DFT results

tetragonal MoSi2 (space group I4/mmm), Zr-on-Mo substitution; LAK + defect scattering theory (remark: not checked against measurements; only the initial slope, as a whole at.% may add far less; may not be converged with the cell's size); Δρ0,avg/c in the dilute limit 116 μΩ cm per at.%
orthorhombic TiSi2 (space group Fddd), P in an interstitial position, with a the shortest axis and c the longest; PBEsol + defect scattering theory (remark: not checked against measurements; a host atom left its site as it relaxed); Δρ0,avg/c in the dilute limit 10.6 μΩ cm per at.%